We ran OFR2 on Br$_2$Nb$_6$Pd$_3$S$_{16}$ (P1) (pair arrangement: intermediate) (remark: doubtful: it includes the strain energy of another functional's geometry) and found that its defect pairing energy (negative when pairing is favourable) is -0.186 eV.

We ran PET-OMat-S (machine-learned potential) on the In$_{\mathrm{Ge}}$ defect in zinc germanate (Zn$_2$GeO$_4$) (I4$_1$/amd) (substituted fraction x = 1/4) and found that its substitution energy is 2.02 eV.

When the neutral H$_{\mathrm{i}}$ defect in CdMgSSe (P3m1) (48-atom cell, μ$_i$ = μ$_i$(pure element)) is calculated with r2SCAN meta-GGA, the energy of formation is 2.16 eV.

When the (100) surface plane of AgNbRb$_2$S$_4$ (Fddd) (t$_{film}$ = 7.3 Å) is calculated with r²SCAN+SOC (remark: doubtful: it includes the strain energy of another functional's geometry), the surface energy is 1.01 J m⁻².

When the In$_{\mathrm{Ga}}$ defect (site 1 of 2) in Fe$_2$Ga$_2$HfIr$_2$Ti (P-4m2) (substituted fraction x = 1/8) is calculated with HISS, the calculated largest eigenvalue gap in the neighborhood of the Fermi level is 1.717 eV and the calculated HOMO-LUMO gap is 1.717 eV.

When the Mn$_{\mathrm{V}}$ defect in vanadium ditelluride (VTe$_2$) (P-3m1) (substituted fraction x = 1/9) is calculated with rVV10, the substitution energy is -0.07 eV.

When the (010) surface plane of Cd$_2$Hg$_3$STe$_4$ (Cm) (t$_{film}$ = 4.5 Å) is calculated with DFT (PBEsol), the surface energy is 0.18 J m⁻².

We ran vdW-DF-cx on Sn substituting for Al (next to 6 Al and 6 Cu) in Cu3Al4 (R-3m) (25% Sn) and found that its mean density of states in a window of roughly ±0.4 eV centred on E$_F$ is 0.320 states/eV per atom.

We ran rVV10 on the S$_{\mathrm{Cl}}$ defect in Cl$_2$CrF (Immm) (substituted fraction x = 1/16) (remark: doubtful) and found that its calculated largest eigenvalue gap in the neighborhood of the Fermi level is 0.788 eV.

When the (11-20) surface plane of AsAu$_2$PSr$_2$ (P-6m2) (t$_{film}$ = 6.6 Å) is calculated with optB88-vdW (remark: doubtful), the work function φ is 4.14 eV.

When the (101) surface plane of Ga$_6$Sr (P4/nbm) (t$_{film}$ = 7.2 Å) is calculated with HISS, the calculated band gap is 0.00 eV.

We ran DFT (PBEsol) on the neutral Ga$_{\mathrm{Pd}}$ defect in GaHfPdRu (I-4m2) (supercell size: 32 atoms) and found that its mean density of states in a window of roughly ±0.4 eV centred on E$_F$ is 0.408 states/eV per atom.

When the (110) surface plane of ordered InSe$_{0.5}$S$_{0.5}$ (Pmn2$_1$) (t$_{film}$ = 7.6 Å) is calculated with HISS+SOC, the calculated band gap is 1.67 eV.

When TaNb2Ge2 (P4/mbm) is calculated with PET-OMAD-S (machine-learned potential), the C$_{44}$ is 104.2 GPa, the highest phonon frequency at q = 0 for the cell used in the calculation is 287.6 cm⁻¹, the Poisson's ratio (Voigt–Reuss–Hill average) is 0.294, the longitudinal sound speed in the polycrystalline material is 5.278 km/s, the polycrystalline transverse sound velocity is 2.851 km/s and the θ$_D$^el is 373.8 K.

When Ga2Mg3Bi3 (Fmmm) is calculated with HSE06 hybrid DFT (remark: doubtful: it includes the strain energy of another functional's geometry), the alloy formation enthalpy from the Pm-3m parent compounds GaBi$_3$ and GaMg$_3$ is -60.37 meV atom⁻¹.

When PbSSe$_3$Zn$_3$ (Pmm2) is calculated with DFT (PBEsol) (remark: doubtful), the direction-averaged hole mass m$_h$ (harmonic mean) is 0.670 m0.

We ran r²SCAN+rVV10 on the Mo$_{\mathrm{In}}$ defect (6-fold site) in In$_3$Se$_4$ (R-3m) (substituted fraction x = 1/12) (remark: doubtful) and found that its substitution energy is 1.30 eV.

When the (100) surface plane of CoPdSi (P4/nmm) (t$_{film}$ = 10.5 Å) is calculated with PET-OMat-S (machine-learned potential), the surface energy is 1.83 J m⁻².

We ran HSE06 hybrid DFT on the (100) surface plane of D022 MoNi$_3$ (I4/mmm) (t$_{film}$ = 7.1 Å) and found that its calculated band gap is 0.00 eV.

We ran mBEEF on In$_2$ScZn (Cmcm) (remark: doubtful: it includes the strain energy of another functional's geometry) and found that its formation energy is -0.35 eV atom⁻¹.

We ran r2SCAN meta-GGA on Ga$_5$PtSc$_3$ (P-62m) and found that its formation energy is -0.88 eV atom⁻¹.

When the (100) surface plane of Ca$_2$Zn$_3$ (Immm) (t$_{film}$ = 6.6 Å) is calculated with HSEsol, the work function φ is 3.04 eV.

When CuGaSTe (Cc) is calculated with r2SCAN meta-GGA, the mean Te–neighbor distance (4 nearest neighbors) is 2.600 Å and the mean S–neighbor distance (4 nearest neighbors) is 2.316 Å.

We ran BEEF-vdW on Ga$_3$Nb$_2$Pt (P6$_3$/mmc) and found that its mean density of states in a window of roughly ±0.4 eV centred on E$_F$ is 0.393 states/eV per atom.

When the Hg$_{\mathrm{Cd}}$ defect (site 2 of 3) in Cd$_3$Mg$_3$SSe$_5$ (Cm) (substituted fraction x = 1/9) is calculated with DSH, the calculated largest eigenvalue gap in the neighborhood of the Fermi level is 3.087 eV and the calculated HOMO-LUMO gap is 3.087 eV.

We ran HSE06+D3(BJ) on the Li$_{\mathrm{Sn}}$ defect in Nb$_2$S$_8$SnTi (C2) (substituted fraction x = 1/4) and found that its mean density of states in a window of roughly ±0.4 eV centred on E$_F$ is 0.215 states/eV per atom.

When the neutral Nb$_{\mathrm{V}}$ defect in HfN$_4$Nb$_2$V (P3m1) (32-atom cell, μ$_i$ = μ$_i$(pure element)) is calculated with DFT-LDA (remark: doubtful: it includes the strain energy of another functional's geometry), the energy of formation is -0.86 eV.

We ran HSE06 hybrid DFT on the (010) surface of Ru3NiAl6 (Amm2) (4.3 Å film) (remark: doubtful: it includes the strain energy of another functional's geometry) and found that its surface energy is 2.09 J m⁻².

We ran OFR2 on As substituting for P (site 2 of 2) in Sc8P3S4 (C2/m) (1 in 6) (remark: doubtful: it includes the strain energy of another functional's geometry) and found that its substitution energy is 0.40 eV.

We ran r2SCAN meta-GGA on a (100) film of Rb2AuCuTe2 (about 8 Å thick (on the ordered crystal's own axes), with Cs for the outermost Rb) and found that its ionization potential (IP) is 3.05 eV.

When the neutral V$_{\mathrm{F}}$ defect in tavorite CoFLiO$_4$S (supercell size: 32 atoms) is calculated with r²SCAN+rVV10, the net spin magnetization integrated over the cell is 11 μB and the highest spin magnetic moment among all atomic sites is 2.603 μB.

When the (10-10) surface of PtB (P-3m1) (13.3 Å film) is calculated with DFT (PBEsol) (remark: doubtful), the work function φ is 5.49 eV.